We ran WC on La₂Au₄GaSi₃ [P-4m2] and found that its mean density of states in a window of roughly ±0.4 eV centred on EF is 0.363 states/eV per atom.